First-principles data

Task: estimate the LDA result for v_Se^{0} in tetragonal Pb2SeTe [I41/amd] (32-atom cell, chemical potentials of the pure elements) (remark: doubtful: it includes the strain energy of another functional's geometry).
Answer: energy of formation 2.46 eV

Q: What does HSE06 give for Hf_Ca in tetragonal Ca2Pt7GaSi3 [I-4m2] (sublattice concentration 1/4)?
A: The density of states N(E) averaged over approximately EF ± 0.4 eV is 0.232 states/eV per atom.

Q: What does PBEsol give for substitutional vanadium on the Co site in L12-ordered CoPt3 (sublattice concentration 1/8) (remark: doubtful)?
A: The unit-cell edge length a is 3.834 Å, the ⟨d⟩ from the doped site to its 12 NNs is 2.706 Å and the per-atom volume change ΔV/V0 is 0.320 %.

Task: estimate the WC result for orthorhombic BaMgS2(010) surface [Pmmn] (slab thickness = 12.5 Å).
Answer: conduction band minimum below the vacuum level 2.64 eV

Q: What does r2SCAN+D3(BJ) give for Ti_Zr^{0} in monoclinic Zr2TiSn2Se10 [C2/m] (30-atom cell, chemical potentials of the pure elements)?
A: The energy of formation is 0.89 eV.

Q: What does r²SCAN give for tetragonal Co8PdS8 [I4/mmm]?
A: The unit-cell edge length a is 7.001 Å and the unit-cell parameter c is 9.901 Å.

Task: estimate the r²SCAN result for Pb_Mn in triclinic CsMnTe2 [P-1] (sublattice concentration 1/8) (remark: doubtful: the moment doesn't fit the electron count, so bands are partly filled on this k-mesh).
Answer: cell spin magnetic moment 4.333 μB and maximum spin magnetic moment on a single atom 4.174 μB

Q: What does r2SCAN+SOC give for the (001) surface of WPt8 [I4/mmm] (7.8 Å film)?
A: The density of states N(E) averaged over approximately EF ± 0.2 eV is 1.035 states/eV per atom.

Task: estimate the r²SCAN result for orthorhombic Ag6ZnSn2(110) surface [Immm] (slab thickness = 11.4 Å).
Answer: ⟨dNN⟩ 2.732 Å, film thickness (nucleus to nucleus) 9.200 Å and minimum interatomic distance 2.677 Å

Task: estimate the r²SCAN result for tetragonal Pb4SnS5(100) surface [I4/m] (slab thickness = 13.9 Å).
Answer: conduction band minimum below the vacuum level 3.88 eV

Task: estimate the HSE06 result for tetragonal Ba2Y2Bi2S(100) surface [I4/mmm] (slab thickness = 5.2 Å) (remark: doubtful: it includes the strain energy of another functional's geometry).
Answer: E_surf 0.55 J/m²

Task: estimate the PET-MAD-S 1.6 (machine-learned potential) result for orthorhombic Sc4SnGeN [Cmcm].
Answer: formation energy from the elements -1.21 eV/atom